DFT results

With SevenNet-l3i5 (machine-learned potential), we obtain for Ca$_2$SrZr$_3$O$_9$ (P4/mmm, No. 123) an E$_{form}$ of -3.10 eV per atom.

Calculations on ScN (P63mc) (on the lattice of GaN) with PBE yield a C$_{11}$ of 335.5 GPa, a C$_{12}$ of 289.9 GPa, a C$_{13}$ of 298.4 GPa, a C$_{33}$ of 248.6 GPa and a C$_{44}$ of 32.27 GPa.

With GFN1-xTB (tight binding), we obtain for CSi$_3$ (P$\bar{4}$m2, No. 115) a mean atomic volume of 16.0 A^3/atom.

With LDA, we obtain for Sr$_3$Co$_2$O$_5$Cl$_2$ (I4/mmm, No. 139) a mean density of states in a window of roughly ±0.4 eV centred on E$_F$ of 0.587 states/eV per atom, a spin polarization near the Fermi level of -64.57 % and a maximum site-projected spin moment of 1.279 Bohr magnetons.

Calculations on Ta$_2$VMoC$_2$ (P3m1, No. 156) with LDA yield a mean density of states in a window of roughly ±0.2 eV centred on E$_F$ of 0.435 states/eV per atom.

Calculations on LiLaPbP$_2$ (Pmmm, No. 47) with r²SCAN (remark: doubtful: it includes the strain energy of another functional's geometry) yield an E$_{form}$ of -0.82 eV per atom.

With PBEsol, we obtain for sphalerite ZnTe (+2.25% equibiaxial strain in (001), other strain components zero) a mean nearest-neighbour distance of 2.667 Å, a shortest center-to-vertex distance in the Zn coordination polyhedron of 2.667 Å and a maximum first-shell Zn–neighbour separation r$_{max}$ of 2.667 Å.

With SevenNet-0 (machine-learned potential), we obtain for TaSiC$_2$ (P3m1, No. 156) a bulk modulus B$_0$ of 202 GPa.